Simulation summary

r²SCAN+rVV10 predicts that the orthorhombic Bi1 S3 Sc1(001) surface (Pnma) has a surface energy of 0.30 J/m².

BSE on r²SCAN predicts that monoclinic F5 O1 Sn2 (C2/m) has a linear dichroism at the F 1s absorption edge of 1.76 Mb and a redshift of the first fluorine K-edge peak from the conduction band onset by the Bethe-Salpeter equation of 1.6 eV.

strained cells' levels (r²SCAN, without spin-orbit coupling) predicts that stannite CuZn2GaSe4 has a valence-band deformation potential of 1.5 eV.

r²SCAN+rVV10 gives trigonal S1 Sb2 Sn2 Te4 (P-3m1) a bulk modulus of 36 GPa.

DFT (r2SCAN) predicts that CuMnHfS4 (Imma) has a formation energy of -1.18 eV atom⁻¹.

r²SCAN+rVV10 predicts that CaY2Te3 (P-3m1) has a magnetization M of 0.00 Bohr magnetons per atom.

DFT (r2SCAN) gives ZrGeTe3 (Pnma) an average volume per atom of 33.6 Å³/atom.

DFT (r2SCAN) gives triclinic P8 Sr1 (P-1) a bulk modulus of 40 GPa.